First-principles data

Within vdW-DF-cx, SnTe2 in P-3m1 is found to have a density of 6.78 g/cm³, an energy above competing phases of 58 meV/atom and a states at Fermi level of 0.54 per eV per atom.